[DFT-r2SCAN] Nb1 Pt1 Zn1 (space group #194): electric field gradient Vzz at Pt = 13.5 ×10²¹ V/m², EFG asymmetry (Pt) = 0.00
[DFT-r2SCAN] SrMg2AuSn (space group I4mm): electric field gradient Vzz at Mg = -0.09 ×10²¹ V/m²
[DFT-r2SCAN] Ir1 Ni4 Sn1 (space group #12): electric field gradient Vzz at Ir = 2.96 ×10²¹ V/m², EFG asymmetry (Ir) = 0.74, abs(CQ) for Ir = 58.3 MHz, highest nuclear quadrupole resonance frequency of iridium = 31.7 MHz
[DFT-r2SCAN] YIr2PdB (space group P4/mmm): electric field gradient Vzz at Ir = 18.4 ×10²¹ V/m², EFG asymmetry (Ir) = 0.88, abs(CQ) for Ir = 362 MHz, highest nuclear quadrupole resonance frequency of iridium = 203 MHz